First-principles data

rev-vdW-DF2 gives the reaction Ru(Me-amd)2(CO)2* → Ru(CH3NC(CH3)NCH2)(Me-amd)(CO)2* + H* on Ru(10-15) precovered with 5.9 CO per nm² (1.69 nm² cell, Me-amd: N,N'-dimethylacetamidinate) a TS C···H distance (bond cleavage) of 1.59 Å, an imaginary frequency of the transition state (magnitude, rigid slab) of 940 cm-1, a total net Bader charge of the adsorbed species in the TS geometry of -0.75 e and a zero-point energy contribution to the forward activation barrier of -0.16 eV.

HSE06 ΔSCF on r2SCAN+rVV10 geometries predicts that a C atom (in C5HF6O2; bonded to O and 2 C; one of 2 alike) of reacted hexafluoroacetylacetone (enol) (split into C5HF6O2 (on Zn) and H (on O)) on hydroxylated wurtzite ZnO(10-10), with 3.0 terminal OH, 3.0 bridging OH and 3.0 H2O per nm² (coverage 0.75 per nm²) (remark: its lab check passed, but had no case like this; other products may be lower; less sure, as electrons probably drifted into a level that the hole pulls down) has a binding energy E_b of the carbon 1s level with respect to the vacuum level of the surface without adsorbates (calibrated to one measured line) of 292.53 eV.

HSE06 on r2SCAN geometries predicts that the O atom (of those within 4 Å) whose 1s level changes most at an O vacancy holding one H (charge +1) in amorphous In-Ga-Zn oxide (In:Ga:Zn = 4:1:1) (remark: such values missed their lab check; a learned potential made the glass; some sites include a lasting rearrangement of the glass) has a 3-site mean of the magnitude of C_Q = eQV_zz/h for O-17 bound to 3 In and 1 Zn of 2.25 MHz and a mean magnitude of the nuclear quadrupole coupling constant C_Q of ¹⁷O over the 4 sites bonded to 4 In of 2.12 MHz.

DD-RSH-CAM gives a carbon dopant on a zinc site in tetragonal Mg1 Se2 Zn1 (P-4m2) (ordered alloy) a distance between C and its nearest neighbor Se in the -1 charge state of 1.98 Å, a distance of the C atom from the lattice site, charge -1 of 1.67 Å, a distance between C and its nearest neighbor Se in the -2 charge state of 1.87 Å and a distance of the C atom from the lattice site, charge -2 of 1.99 Å.

DD-PBE0 on HSE06 geometries gives Mg on Hf's site next to W on Hf's site in HfZrO4 (Pc) (polar orthorhombic phase, Hf and Zr in alternate (001) planes, charge -2, spin 1, about C1 symmetry, nucleus: Zr with 7 O at 2.03 to 2.26 Å, 3.4 Å from the atom with the most spin) (remark: hardly checked against measurements for such a metal; the isotropic part is numerically unsure by about 3 MHz; the isotropic part lacks core polarization) a ⁹¹Zr Fermi contact term A_iso of -8.38 MHz.

rev-vdW-DF2 on r2SCAN+rVV10 geometries predicts that one triplet O2 molecule in amorphous ZrO2 (at one cell's bottleneck, centred 1.53 Å from the nearest atom of the undisturbed glass, closest contact O to Zr 2.12 Å) (remark: not checked against measurements; a learned potential made the glass; bonds of the glass change; the search can miss sites where the gas takes an electron or reacts; for the intact gas, which may also react with the glass; the gas reacts beyond the saddle; a lower path may be missing; the gas is partly an ion, which semilocal DFT favours; some of the gas's spin passes to the glass) has an activation energy for diffusion, from the most stable site to the top of the easiest path through the glass of 3.29 eV.

r2SCAN on r2SCAN+rVV10 geometries gives a Cl atom (in C6H18ClGaSbSi2; bonded to Ga; accepting an H bond from O) of the adsorbed product of the step O-GaCl2* + Sb(SiMe3)3 → O-GaCl(Sb(SiMe3)2)* + SiMe3Cl (earlier: GaCl3 monomer binds at O-H and loses Cl as HCl) on α-cristobalite SiO2(101) with 4.9 single silanols per nm² (coverage 0.61 per nm²) (remark: the product may have lower forms; less sure, as electrons probably drifted into a level that the hole pulls down) an atoms-in-molecules (AIM) charge on Cl with the core vacancy present and its charge counted of 0.08 e and a gain in QTAIM electron population of the adsorbate due to the core hole (exaggerates the charge transfer) of 0.13.

r2SCAN+rVV10 predicts that magnesium-doped Hf0.25Zr0.75O2, monoclinic P21/c polymorph, 3.12% cation-site substitution, 1.56% of O sites vacant as compensation (zero external stress, random alloy modelled by one Zr24Hf7MgO63 SQS) has a mean BEC of Mg of 2.28 e, a mean BEC of Zr of 5.24 e, a mean BEC of Hf of 5.19 e and a mean BEC of O of -2.61 e.

r2SCAN molecular dynamics predicts that a recoiling Si atom in Si2N2O (sinoite structure, axes c < b < a, bonded to 3 N and 1 O, 200-atom cell at 0 K, kicked along [-0.32 1 -0.84], 36° from pointing at a bonded neighbour, on a line that passes 1.0 Å from the O atom 3.6 Å ahead) (remark: this method missed its lab check in oxides; the damage lies in a narrow window, as a stronger kick left none; from the kinematics of one head-on collision with a free atom) has a threshold H ion energy for any lasting displacement damage of 441 eV, a threshold He ion energy for any lasting displacement damage of 135 eV, a threshold B ion energy for any lasting displacement damage of 73.5 eV, a threshold F ion energy for any lasting displacement damage of 61.3 eV, a threshold Ar ion energy for any lasting displacement damage of 60.9 eV and a threshold As ion energy for any lasting displacement damage of 74.4 eV.

DFT-r2SCAN predicts that rhombohedral Ge1 Te1 (R3m) (polar rhombohedral structure, in compression along [2-1-10], other stresses relaxed) (remark: past the first instability in r2SCAN) has a minimum Ge–Te distance at maximum stress among atoms that are neighbors in the unstrained crystal of 2.65 Å and a max. Ge-Te interatomic distance at max. stress (zero-strain neighbor list) of 3.75 Å.

r2SCAN with a full core hole predicts that an O atom (neighbours In at 2.09 Å (which has 5 O), In at 2.09 Å (5 O), Ga at 2.09 Å (6 O)) in amorphous phase of In-Ga-Zn-O with 2:3:1 cation stoichiometry (undefected host, quenched structure no. 4, broadening width 1 eV, energies corrected to reproduce the experimental peak in ZnO) (remark: such values missed their lab check; a learned potential made the glass) has an O K-edge absorption threshold (taken at a cross-section of 0.25 Mb) of 531.16 eV, an intensity-weighted mean energy of the O K-edge absorption (528–548 eV) of 538.28 eV, an E_peak (O K-edge XAS, peak 1 of 5) of 532.8 eV, an energy of the 2nd of 5 peaks in the O K-edge XANES of 534.8 eV, an oxygen K-edge NEXAFS peak position (3rd peak out of 5) of 538.1 eV and an oxygen K-edge absorption peak energy (4th of 5 peaks) of 539.8 eV.

r2SCAN+rVV10//rev-vdW-DF2 predicts that WBr adsorbed on the Si-terminated (112) surface of tetragonal WSi2 precovered with Si at 14.5 nm⁻² (simulation cell of 1.24 nm² in the surface plane) (remark: the same calculation in rev-vdW-DF2 missed its lab check on clean surfaces; the surface itself rearranges; the layer rearranges into a lower form than its reference; the search may have missed a lower arrangement of the layer) has a ΔE_f (vs. W(s), HBr(g), H2(g)) of -0.91 eV and a change in adsorption energy relative to the clean surface (positive = weaker binding) of 0.35 eV.

optB86b-vdW predicts that a bilayer of GaSe-type GaInSe2 (Se-Ga-In-Se from the bottom) in AbbA AbbA stacking (stacking written from the bottom layer up, anion sites capitalized) (remark: not checked against measurements) has a potential step (top vacuum minus bottom vacuum) of -358.9 mV.

r2SCAN+rVV10 gives a W atom (in ClOW; bonded to O and Cl, and to 3 W of the surface) of reacted WOCl4 (split into ClOW (on W) and 3 × Cl (on W)) on bare W(110) (coverage 0.88 per nm²) (remark: other products may be lower) an internuclear distance of the tungsten-oxygen bond of 1.87 Å, an internuclear distance of the tungsten-chlorine bond of 2.37 Å, a shortest bond length W-W (to the surface) of 2.54 Å, a longest bond length W-W (to the surface) of 2.97 Å and a height above the topmost non-hydrogen atom of the adsorbate-free surface of 2.0 Å.

ωB97M-V/C-PCM//B3LYP-D4 predicts that the Si–O cleavage reaction SiF3–OAl(OH)2(H2O) + F⁻ in water (aluminum silicate cluster model) (explicit solvation by 3 further H2O, 1 mol dm⁻³ etchant, by an associative mechanism) (remark: this method missed its lab check; includes the metal's uptake of water; the metal may hold too few waters; forms with a further bridge, which can be much lower, were left out) has a Gibbs free energy of the third intermediate (adduct) relative to the separated reactants at 25 °C of -46.1 kJ/mol, a ΔG of adduct intermediate IM4 with respect to the separate reactants at 25 °C of -35.3 kJ/mol, a G_rel of the 5th TS (Si-O bond scission, T = 25 °C, referenced to separated reactants) of -14.5 kJ/mol and a ΔG of the product complex vs. separated reactants (25 °C) of -30.1 kJ/mol.

HSE06 on r2SCAN geometries predicts that an O atom (bonded to 2 Ga and 1 Zn; 3.20 Å from the defect) at an O vacancy with one H 2.1 Å away (charge -1; as H on metal; the missing O was bonded to 1 Ga and 2 Zn; the metals nearest to the vacant site are Zn at 1.4 Å, Ga at 1.6 Å, Zn at 2.8 Å, Zn at 3.4 Å and Zn at 3.6 Å) in InGaZnO4 (amorphous) (remark: such values missed their lab check; a learned potential made the glass; metals trap two of the electrons, and in HSE06 such forms are almost never as stable as charge +1) has a ¹⁷O quadrupolar coupling constant C_Q of 4.68 MHz.

LAK on r2SCAN geometries gives GaP (space group F-43m) doped with Te to 1.5×10²¹ cm⁻³ (6.25% substitution of P) (neutral dopants in a periodic supercell, undoped r2SCAN lattice parameters, without SOC) (remark: not checked against measurements) an E_F relative to the CB edge (undoped host, rigid bands, equal number of added electrons) of 0.308 eV and a DOS(E_F) of the pristine host under equivalent rigid-band electron doping of 9.9e+21 per eV per cm³.

r2SCAN-D4/SMD//B3LYP-D4 predicts that the reaction in which HF, acting with the H3O⁺ cation, splits the Sn–O bond of SnF3–OSi(OH)3 (a cluster model of tin silicate) in water (3 extra explicit H2O, [preassociated etchant] = 1 M, via initial coordination of the entering group to the metal) (remark: this method missed its lab check; in ωB97M-V/SMD it lies below a neighboring minimum, so is no barrier from that side; includes the metal's uptake of water; the metal may hold too few waters; forms with a further bridge, which can be much lower, were left out) has a G(TS2) − G(separated reactants) for H transfer at 25 °C of -108.8 kJ/mol.

RPBE//rev-vdW-DF2 gives H loss from cyclo[C(CHCH3)CHCHCHCH]* to the surface, giving cyclo[C(CCH3)CHCHCHCH]* + H*, on Co/Si-terminated CoSi2(110) (remark: not checked against measurements; the surface itself rearranges) a reaction energy for separately adsorbed reactants and products of 0.10 eV.

rev-vdW-DF2 predicts that a 4-atom Al cluster on bare rutile TiO2(110) (lowest form found, unreacted with the surface) (remark: the same calculation in r2SCAN+rVV10 missed its lab check; an atom lies within the surface; the lowest form lies wholly beneath the top layer; the intact adatom is only metastable; the program warned about an electronic state; depends on the slab's thickness) has an island binding energy per atom with respect to well-separated adatoms (> 0 if bound) of -0.46 eV and an energy required to detach a single atom from the cluster onto the bare surface as an isolated adatom of -0.70 eV.

RPBE//r2SCAN+rVV10 gives the ligand transfer F* + HI → I* + HF, which hands I to a top Sc atom (originally bonded to 5 F) on 5-fold site on the ScF3(100) surface (lateral cell area of 1.62 nm²) (remark: not checked against measurements) a most strongly bound state energy found, relative to the isolated reactants of -0.41 eV and a reaction energy from the most strongly bound state found to the separated products of 0.77 eV.

r2SCAN-D4/SMD//B3LYP-D4 predicts that the aqueous oxidation of the Ga-As bond of Ga(OH)2(H2O)-AsH2 (a cluster model of GaAs) by H2O2 (6 further explicit waters, etchant at 1 mol/L, multistep oxidation) (remark: this method missed its lab check; includes the metal's uptake of water; the metal may hold too few waters) has a ΔG(separated reactants → reactant complex) at 25 °C of -21.4 kJ/mol, a Gibbs energy of the first transition state relative to the separated reactants (Ga-O forms, Ga-O breaks and 2 H transfers, 25 °C) of 18.9 kJ/mol, a G_rel of the intermediate after coordination of a new non-water ligand to the metal and before bond cleavage (25 °C, reference: separated reactants) of -18.6 kJ/mol, a relative free energy ΔG of transition state 2 (H transfer accompanying As–O formation and rupture of Ga–As and O–O) at 25 °C with the separated reactants taken as zero of 33.3 kJ/mol and a ΔG of the product complex vs. separated reactants (25 °C) of -323.0 kJ/mol.

HSE06 (partly with r2SCAN force constants) + T-matrix and Boltzmann transport gives Cu on Si's site in 3C-SiC (F-43m) (charge -1, 2 unpaired electrons, no free-carrier scattering, 1e20 defects/cm³) (remark: the same calculation in r2SCAN missed its lab check on dopants that give free carriers; the defect's scattering is probably a little low; leaves out scattering by the defect's spin or reorientation; may not be converged in the phonon mesh; rough, as its electronic state depends on the k-points) a phonon heat conductivity at a temperature of 200 K of 178 W m-1 K-1, a phonon heat conductivity at a temperature of 400 K of 126 W m-1 K-1 and a phonon heat conductivity at a temperature of 600 K of 97.8 W m-1 K-1.

HSE06 ΔSCF predicts that a Si atom (bonded to 1 H at 1.46 Å and 3 O at 1.63 Å; bonded to the added H; 2.1 Å into the amorphous SiO2 from the Si0.75Ge0.25/SiO2 interface at the channel's lower face) at interstitial H (charge -1; 2.0 Å into the amorphous SiO2 from the Si0.75Ge0.25/SiO2 interface at the channel's lower face) in a stack of HfO2/SiO2 on Si0.75Ge0.25(001) strained to Si (remark: atoms' shifts narrowly missed their lab check; one small model of the interface; the alloy is an ordered stand-in; atoms move off their sites; the frozen core made Si's shifts 12% too large in test molecules; includes this model's interface dipole) has an E_B(Si 2p) − ⟨E_B⟩(Si 2p inside defect-free Si0.75Ge0.25) of 3.10 eV.